Within DFT-HSE06, a calcium–cadmium defect pair (Ca_Ga–Cd_Ga) in wurtzite GaN (charge -1, spin 1/2, about Cs symmetry, nucleus: N with 3 Ga at 1.90 to 1.91 Å and 1 Cd at 2.16 Å, 3.34 Å from the atom with the most spin, mean of 2 alike) is found to have a p-projected spin magnetization within the atom's PAW sphere of 0.026 electrons. Within DFT-HSE06, a beryllium–beryllium defect pair (Be_B–Be_B) in BN (#216) (charge -1, spin 1/2, about C2v symmetry, nucleus: N with 2 B at 1.49 Å and 2 Be at 1.69 to 1.70 Å, with the most spin) is found to have a p-projected spin magnetization within the atom's PAW sphere of 0.319 electrons. A zirconium–zirconium defect pair (Zr_Y–Zr_Y) in cubic Y2O3 (charge -1, spin 1/2, on the Y site with 6 O at a mean 2.28 Å and the Y site with 6 O at a mean 2.28 Å, about C1 symmetry, nucleus: O with 2 Zr at 2.16 to 2.33 Å and 2 Y at 2.27 to 2.30 Å, 2.16 Å from the atom with the most spin) was studied in DFT-HSE06, where its p-projected spin magnetization within the atom's PAW sphere equals 0.009 electrons. A copper–lithium defect pair (Cu_Zn–Li_Zn) in B4 ZnO (charge 0, spin 1, about Cs symmetry, nucleus: O with 1 Cu at 1.92 Å and 3 Zn at 1.98 to 2.00 Å, 1.92 Å from the atom with the most spin) was studied in DFT-HSE06, where its p-projected spin magnetization within the atom's PAW sphere equals 0.081 electrons.